We ran HSE03 on cubic PtCoZnGa (F-43m) (remark: not the ground state) and found that its computed bandgap is 0.00 eV.

When trigonal ScGa5N6 (P3m1) is calculated with r2SCAN, the enthalpy of formation is -0.82 eV atom⁻¹.

When tetragonal MgTaPt2 (P4/mmm) is calculated with PBEsol, the isotropic aggregate V_S is 2.455 km/s and the Debye temperature from elastic constants is 325.1 K.

We ran BEEF-vdW on rhombohedral Pb5S3Se2 (R-3m) (remark: doubtful) and found that its electron effective mass m* is 0.16 m₀.

We ran BEEF-vdW on tetragonal Y2ScZn3 (P4/mmm) and found that its volume per atom is 21.7 A^3/atom.

When tetragonal Cs3Ag2Cl2Br3 (I4/mmm) (+1% uniaxial deformation along [110]) is calculated with r2SCAN, the strain energy per atom is 0.375 meV/atom and the stress along the uniaxial loading direction (positive for tension) is 0.317 GPa.

Experimentally, unstrained As2SSe2 (amorphous) has an optical gap of 1.94 eV. We ran HSE06+D3(BJ) on As2SSe2 (R-3m) (-0.75% biaxial strain in the (0001) plane) and found that its computed bandgap is 0.81 eV.

When rhombohedral Sb2B3P4As (R3m) (with the lattice vectors of Al2B3P4As) is calculated with TASK, the N(E) within ~0.2 eV of E_F is 0.183 states/eV per atom.

We ran r2SCAN on rhombohedral InGa2AlO6 (R-3) and found that its a is 5.162 Å, its unit-cell edge length c is 13.64 Å, its crystal density is 5.971 g/cc, its ⟨d_NN⟩ is 1.927 Å, its minimum first-shell coordination distance d_min of In is 2.162 Å and its longest In bond length in the first coordination shell is 2.162 Å.

When trigonal Ga2B4As3Bi3 (P3m1) is calculated with LDA, the computed bandgap is 0.00 eV.

When cubic ZrPdAuSn (F-43m) is calculated with r2SCAN, the volume per atom is 18.8 A^3/atom.

When LiYPtSn (F-43m) is calculated with PET-OMat-S+D3(BJ) (machine-learned potential) (remark: without LO-TO splitting), the highest optical phonon frequency at Γ is 336 1/cm.